According to r2SCAN+rVV10, Y<sub>4</sub>GeBiTe<sub>2</sub> [P2/m, No. 10] has a mean atomic volume of 28.8 Å3/atom.

According to r2SCAN, Zr3PdPt2In2Ga [Amm2] has a mean atomic volume of 18.8 Å3/atom.

At the r2SCAN level, LaNiRhSn2 [P4/nmm] shows a mean atomic volume of 20.9 Å3/atom.

At the r2SCAN level, CaLaB12 [P4/mmm] shows a mean atomic volume of 10.2 Å3/atom.

At the r2SCAN level, Fe2NbAl [P4/mmm] shows a mean atomic volume of 13.6 Å3/atom.

At the r2SCAN+rVV10 level, C11H13N3O3 [P-1] shows a mean atomic volume of 9.1 Å3/atom.

At the r2SCAN level, HfZr3Ge2 [Fmm2] shows a mean atomic volume of 19.8 Å3/atom.

At the r2SCAN level, Sc4Nb2Ge3C3 [C2/c] shows a mean atomic volume of 15.7 Å3/atom.

At the r2SCAN+rVV10 level, Cs2DyErSe4 [P-3m1] shows a mean atomic volume of 31.4 Å3/atom.

At the r2SCAN level, Rh<sub>2</sub>Pt<sub>4</sub>Cu<sub>3</sub> [C2/m, No. 12] shows a mean atomic volume of 13.8 Å3/atom.

According to r2SCAN, alpha-LiBi has a mean atomic volume of 23.9 Å3/atom.

According to r2SCAN, Ti<sub>6</sub>CoN [P-1, No. 2] has a mean atomic volume of 14.5 Å3/atom.